Computed values

alpha-cristobalite SiO2 (101) surface carrying 4.9 × 10¹⁴ NH2/cm², band of the Si-N stretch of NH2 bonded to Si (mixed with the motion of the slab's own bonds; rock of NH2 bonded to Si; 2 modes per cell) at the reacting site before the step N-H* + HfCl4 → N-HfCl3* + HCl, 1.6 nm² surface cell by r2SCAN+rVV10 (remark: one of several forms of this termination) => average length of the bonds undergoing the stretching vibration 1.707 Å, longitudinal Cartesian force constant between the bonded atoms 22.6 eV/Å², band composition (share of the assigned motion) 50 %
2×1-reconstructed (100) face of silicon with each row consisting of identically oriented OH–Si–Si–H dimers, band of the Si-H stretch of SiH bonded to three Si (2 modes per cell) at the reacting site after the step O-H* + MoO2Cl2 → O-MoO2Cl* + HCl, 1.2 nm² surface cell by rev-vdW-DF2 (remark: the product may have lower forms) => average length of the bonds undergoing the stretching vibration 1.502 Å